Ag3TaS3Te in R3m was studied in TASK, where its mean electron effective mass equals 1.51 m_e.
MgMnCoPt in P-42m was studied in PBEsol, where its formation energy equals -0.17 eV/atom.
CuMnO2 in P-1 was studied in HSE06, where its theoretical band gap equals 2.08 eV.
Within PBEsol, L12 PuAl3 is found to have a density of states within about 0.4 eV of the Fermi level of 1.071 states/eV per atom and a largest spin moment on one atom of 4.833 μB.
C16H4F6P2O2 in P-1 was studied in HSE06+D3, where its density equals 1.831 g/cm³, its mean distance to the nearest neighbour equals 1.304 Å, its lattice constant a equals 3.821 Å, its lattice constant b equals 6.162 Å, its lattice constant c equals 15.80 Å and its mean distance from the O site to its 2 nearest neighbours equals 1.353 Å.
Within PET-OMAD-S (machine-learned potential), NaLi2LaBi2 in P-3m1 is found to have a bulk modulus of 32 GPa.
SrLi4Ge3 in P4/mmm was studied in MS-PBEl, where its formation energy equals -0.28 eV/atom.
Hf3Ni4 in I4/mmm was studied in PBEsol, where its formation energy equals -0.35 eV/atom.
Within LDA, Hf2VNi3 in R-3m is found to have a density of states within about 0.2 eV of the Fermi level of 1.137 states/eV per atom.
MoRuIrO6 in P3m1 (-3.6% biaxial strain in the (0001) plane) was studied in PBEsol, where its strain normal to the (0001) plane equals 9.842 %.
Ti5VSn2O2 in Amm2 (at p = 3 GPa) was studied in PBEsol, where its density of states within about 0.2 eV of the Fermi level equals 0.683 states/eV per atom.
Pt5NiAg4 in P4/mmm was studied in PBEsol+DMFT, where its largest lasting moment of a d shell in the paramagnet equals 0.451 μB, its largest instantaneous moment of a d shell equals 1.091 μB and its mass enhancement of the quasiparticles equals 1.314.
CuSnGeO5 in C2/c was studied in SevenNet-l3i5 (machine-learned potential), where its volume equals 12.5 Å³/atom.
KTlI2 in R-3m was studied in SevenNet-0 (machine-learned potential), where its elastic constant C44 equals 7.22 GPa, its Poisson's ratio (Hill average) equals 0.386, its longitudinal speed of sound in a polycrystal equals 1.899 km/s, its transverse speed of sound in a polycrystal equals 0.819 km/s and its elastic Debye temperature equals 76.66 K.
Nb4Cu3 in P6/mmm was studied in HISS, where its bulk modulus equals 177 GPa.
Within SevenNet-l3i5 (machine-learned potential), PdFe4Co4Ni in P4mm is found to have a lowest optical phonon at the zone centre (negative if imaginary) of 68.10 cm⁻¹.